1. pristine Al(111) after an uptake of 3.6 H atoms nm⁻², recoil ejection of AlH from the surface, kick along the outward normal to the group AlH as a whole, which has 6 Al-Al bonds to the surface and whose Al lies 1.61 Å below the highest atom, 0.83 nm² cell at 0 K, one trajectory after a recoil of 3.645 eV: r2SCAN molecular dynamics kinetic energy of the AlH along the normal (at 10.19 fs) 3.55 eV, kinetic energy of the AlH along the normal (at 21.2 fs) 3.18 eV, kinetic energy of the AlH along the normal (at 33.24 fs) 2.42 eV, kinetic energy of the AlH along the normal (at 46.35 fs) 1.60 eV, kinetic energy of the AlH along the normal (at 61.75 fs) 0.96 eV, kinetic energy of the AlH along the normal (at 85.95 fs) 0.50 eV